Simulation summary

Calculations on SrPd3B (Imma) with DFT (PBEsol) yield a θD from the mean sound velocity of 280.6 K.

With hybrid DFT (HSE06), we obtain for Nb2TaC2 (C2/c) a θD from the mean sound velocity of 544.7 K.

Calculations on CsRbLi2Te2 (P4mm) with DFT (PBEsol) yield a θD from the mean sound velocity of 162.2 K.

Calculations on Ca2LaTaO6 (R-3) with SOGGA yield a θD from the mean sound velocity of 452.4 K.

With DFT (PBEsol), we obtain for Sr2WTiO6 (C2/m) a θD from the mean sound velocity of 541.0 K.

With DFT (PBEsol), we obtain for ZnTiGa2 (P4/mmm) (using the MgTiGa2 cell parameters) a θD from the mean sound velocity of 369.0 K.

Calculations on Ag2Sn (Cmcm) with DFT (r2SCAN) yield a θD from the mean sound velocity of 187.7 K.

With MACE-MPA-0 (machine-learned potential), we obtain for InAl5P5Sb (Cm) a θD from the mean sound velocity of 406.9 K.